Calculated properties

Q: What does r2SCAN give for CoNi$_{15}$Al$_4$ [P4/mmm]?
A: The Co–Ni nearest-neighbor distance is 2.46 Å, the shortest Ni–Ni distance is 2.46 Å and the Ni–Al nearest-neighbor distance is 2.48 Å.

Q: What does r2SCAN give for NaMg$_3$(HAsO$_4$)$_2$(AsO$_4$) [C2/c]?
A: The H–O nearest-neighbor distance is 1.07 Å, the As–O nearest-neighbor distance is 1.67 Å, the Mg–O nearest-neighbor distance is 2.04 Å and the Na–O nearest-neighbor distance is 2.32 Å.